First-principles data

finite-field PBEsol predicts that those unreacted O-H bonds that were held in place (4 per cell) around the step O-H* + SiMe3(NEt2) → O-SiMe2(NEt2)* + CH4 on OH-terminated α-cristobalite SiO₂(101) with 4.9 single Si-OH groups per nm² (1.6 nm² surface cell) (remark: not checked against measurements; each bond is taken as a local mode) has a summed infrared intensity of their stretches (before the step, field normal to the surface) of 24 km/mol.
r2SCAN gives an O atom (neighbours Ga at 1.86 Å (which has 4 O), Ga at 1.96 Å (4 O), In at 2.06 Å (6 O); 3.01 Å from the defect) at an O vacancy with one H 2.1 Å away (charge -1; as H on metal; the missing O was bonded to 2 In and 1 Ga; the metals nearest to the vacant site are Ga at 1.6 Å, In at 2.0 Å, In at 2.2 Å, In at 3.7 Å and Ga at 3.7 Å) in amorphous In-Ga mixed oxide with a molar In-to-Ga ratio of 1:1 (remark: such values missed their lab check; a learned potential made the glass; it may ionize in a larger cell; metals trap two of the electrons, and in HSE06 such forms are almost never as stable as charge +1) a quadrupole coupling C_Q of ¹⁷O of 5.84 MHz and a field-gradient asymmetry η of 0.28.
r2SCAN gives the Cl_{C}-C_{Si} complex in 4H-CSi (C at the h site, Si at the k site, total moment 0 μB for q = +3 and 1 μB for q = +2, metastable geometry for q = +2) a mass-weighted displacement ΔQ between the charge states (+3/+2) of 0.66 amu^½ Å and a largest displacement of an atom between the charge states (+3/+2) of 0.07 Å.
PBEsol (partly with r2SCAN force constants) + T-matrix and Boltzmann transport predicts that the Cr_{Al} defect in 2H-AlN (neutral defect with 3 unpaired electrons, directionally averaged) (remark: the same calculation in r2SCAN missed its lab check; leaves out scattering by the defect's spin or reorientation; from a small supercell, whose images affect the defect strongly; the force constants are rough; sensitive to a small gap between the defect's levels) has a threshold defect concentration (lowering the lattice thermal conductivity at 300 K by 10%) of 2.9e+18 cm⁻³ and a threshold defect concentration (lowering the lattice thermal conductivity at 300 K by 50%) of 5e+19 cm⁻³.
r2SCAN predicts that an O atom (bonded to 1 In and 3 Zn; to 2 In and 2 Zn without the defect; 2.64 Å from the defect) at interstitial H (charge -1; as a hydroxyl; nearest metals Zn at 2.2 Å, Zn at 2.4 Å, Zn at 2.5 Å, In at 2.7 Å and In at 2.7 Å) in amorphous In-Zn mixed oxide with a molar In-to-Zn ratio of 1:2 (remark: not checked against measurements; a learned potential made the glass; metals trap two of the electrons, and in HSE06 such forms are almost never as stable as charge +1; includes a lasting rearrangement of the glass; without the cell's charged background, about 0.2 eV higher per unit of positive charge; with the core hole its sign may differ) has an initial-state O 1s binding-energy shift (relative to its element's mean in the defect-free film) of -0.64 eV and an initial-state O 1s binding-energy shift (relative to the same atom without the defect) of -0.45 eV.
HSE06-D3(BJ)//r2SCAN+rVV10 gives the etch step (*Sb)2(*SbF)GaF → the surface without it + GaF(g) (GaF leaving; once the site has reacted with 1 F2) on clean GaSb(110) surface (1.58 nm² supercell) (remark: not checked against measurements; it's only for a move to another site; the saddle may be that of another motion) an activation barrier of 1.93 eV, a reverse barrier (from the adsorbed products) of 0.94 eV and an overall barrier (largest rise from any state to a later one, desorption included) of 2.01 eV.
RPBE ΔSCF on r2SCAN+rVV10 geometries gives a C atom (in a molecule with no bond to the surface; bonded to 3 H and C; one of 3 alike) of intact adsorbed GaEt3 on pristine CoSi₂(111) terminated by a complete Si–Co–Si triple layer (adsorption density 0.91 nm⁻²) (remark: its lab check passed, but had no case like this; at best metastable, as a reacted form is lower) a core-level C 1s binding energy (from the Fermi level, calibrated to one measured line) of 283.52 eV.
HSE06 ΔSCF on r2SCAN geometries predicts that an O atom (of a hydroxyl; neighbours In at 2.21 Å (which has 6 O), In at 2.30 Å (5 O), In at 2.37 Å (6 O); H at 0.970 Å; 0.97 Å from the defect) at interstitial H (charge +1; as a hydroxyl; nearest metals In at 2.6 Å, In at 2.6 Å, In at 2.9 Å, In at 3.4 Å and In at 3.5 Å) in amorphous In-Zn mixed oxide with a molar In-to-Zn ratio of 2:1 (remark: a learned potential made the glass; without the cell's charged background, about 0.2 eV higher per unit of positive charge) has a core-level O 1s binding-energy shift (relative to its element's mean in the defect-free film) of 1.89 eV.